Computed values

HISS gives the point defect Al_{Ni} in Ti4NiC2 (space group Cmcm) (1 of 6 replaced) a DOS near E_F (about ±0.4 eV) of 0.349 states/eV per atom.

r2SCAN+SOC predicts that the point defect W_{Nb} (site 3 of 3) in Ti2Nb4N3 (space group Cm) (1 of 12 replaced) has a DOS near E_F (about ±0.4 eV) of 0.371 states/eV per atom.

HSE06 predicts that the point defect Ga_{Sn} (10-fold site) in Pt2Sn3 (space group P63/mmc) (16.7% Ga substitution) has a DOS near E_F (about ±0.4 eV) of 0.246 states/eV per atom.

r2SCAN+rVV10 gives the point defect Ag_{Au} in Au2Cu3 (space group P4/m) (1 of 12 replaced) a DOS near E_F (about ±0.4 eV) of 0.277 states/eV per atom.

r2SCAN+rVV10 predicts that Sc2CoSi2 (space group C2/m) has a DOS near E_F (about ±0.4 eV) of 0.640 states/eV per atom.

HSE06 predicts that the point defect V_{As}^0 in GaB2As2Sb (space group Cm) (calculated in a cell of 30 atoms) (remark: doubtful: a label or description may not fit the structure that was computed) has a DOS near E_F (about ±0.4 eV) of 0.132 states/eV per atom.

r2SCAN-L predicts that P substituting for S (next to 1 Hf and 2 Zr) in a sheet of HfZrTaS6 (1 in 18) (remark: doubtful) has a DOS near E_F (about ±0.4 eV) of 0.324 states/eV per atom.

r2SCAN+rVV10 gives Zr3O4 (space group Fmmm) a DOS near E_F (about ±0.4 eV) of 0.231 states/eV per atom.

optB88-vdW gives Ti2WMoS8 (space group Pmm2) a DOS near E_F (about ±0.4 eV) of 0.559 states/eV per atom.

r2SCAN+D3(BJ)-ATM gives Hf5Zn (space group P4/mmm) a DOS near E_F (about ±0.4 eV) of 1.003 states/eV per atom.

HISS gives SrPtGa (space group P63/mmc) a DOS near E_F (about ±0.4 eV) of 0.475 states/eV per atom.

OFR2 gives the point defect V_{Rh}^0 (site 2 of 2) in Rh2Sb (space group Pnma) (calculated in a cell of 24 atoms) a DOS near E_F (about ±0.4 eV) of 0.636 states/eV per atom.

PBEsol+SOC predicts that CsCl-type RuSi has a DOS near E_F (about ±0.4 eV) of 0.151 states/eV per atom.

HSE06 gives the point defect V_{Si}^0 (site 2 of 2) in Sn3Ge3Si2 (space group R3m) (calculated in a cell of 32 atoms) (remark: doubtful: a label or description may not fit the structure that was computed) a DOS near E_F (about ±0.4 eV) of 0.175 states/eV per atom.

r2SCAN gives the point defect V_{Pd}^0 in PdZn3 (space group C2/m) (calculated in a cell of 32 atoms) a DOS near E_F (about ±0.4 eV) of 0.283 states/eV per atom.

r2SCAN+SOC gives post-perovskite CaIrO3 a DOS near E_F (about ±0.4 eV) of 0.451 states/eV per atom.